DFT results

harmonic transition-state theory on rev-vdW-DF2 predicts that the dissociation of Rh(acac)3* into Rh(acac)2* and acac* on Rh(111) with 23.5 preadsorbed B atoms per nm² (1.57 nm² cell, acac: acetylacetonate) (remark: this method missed its lab check on clean surfaces' barriers; the layer has a lower arrangement that the search missed; the surface itself rearranges; the search may have missed a lower arrangement of the layer; DFT didn't follow the whole path; may be too fast, as any rise to the separated fragments isn't counted) has a log10 of the reaction probability per incident gas molecule at 300 °C of -2.3. HSE06 hybrid DFT gives the Sn–S complex (Sn_Si–S_O) in α-quartz SiO₂ (net spin 0 μB at charge +2 and 1 μB at charge +1, in a metastable form at charge +2) (remark: it has rearranged away from the named sites; one charge is never the lowest (negative U)) a ΔQ (+2/+1) of 14.98 amu^½ Å and a max. atomic displacement, +2/+1 of 1.06 Å.